Simulation summary

At the r2SCAN ΔSCF on r2SCAN+rVV10 geometries level, a Mg atom (bonded to 7 C, and to 2 N of the surface) of intact adsorbed MgCp2 on Si(100)-2×1 surface saturated with H–Si–Si–NH2 dimers, all oriented the same way within a row (coverage = 0.85/nm2) (remark: its lab check passed, but had no case like this; partly dissociated, with a bond stretched by over 18%; its calibration, in a metal, may not carry over) shows a core-level Mg 2p3/2 binding energy (from the vacuum level of the adsorbate-free surface, calibrated to one measured line) of 54.42 eV.

At the r2SCAN ΔSCF on r2SCAN+rVV10 geometries level, a Mg atom (bonded to 7 C, and to O of the surface) of intact adsorbed MgCp2 on α-cristobalite SiO2 (101) with silanol number α_OH = 4.9 nm⁻² (single silanols) (coverage = 0.61/nm2) (remark: its lab check passed, but had no case like this; partly dissociated, with a bond stretched by over 18%; its calibration, in a metal, may not carry over) shows a core-level Mg 2p3/2 binding energy (from the vacuum level of the adsorbate-free surface, calibrated to one measured line) of 56.40 eV.

At the r2SCAN ΔSCF on r2SCAN+rVV10 geometries level, a surface Mg atom (bonded to 5 O, and to F of the adsorbate; 0.1 Å above the adsorbate-free surface's top heavy atom; one of 4 alike) beside intact adsorbed WF6 on pristine MgO(100) (coverage = 0.71/nm2) (remark: its lab check passed, but had no case like this; its calibration, in a metal, may not carry over; a bond of the surface opens) shows a core-level Mg 2p3/2 binding energy (from the vacuum level of the adsorbate-free surface, calibrated to one measured line) of 53.95 eV.

At the r2SCAN ΔSCF on r2SCAN+rVV10 geometries level, a Mg atom (bonded to 4 C, and to 2 Ru of the surface) of intact adsorbed MgCp2 on pristine RuAl(110) (coverage = 1.00/nm2) (remark: its lab check passed, but had no case like this; partly dissociated, with a bond stretched by over 18%; its calibration, in a metal, may not carry over; at best metastable, as a reacted form is lower) shows a core-level Mg 2p3/2 binding energy (from the Fermi level, calibrated to one measured line) of 50.24 eV.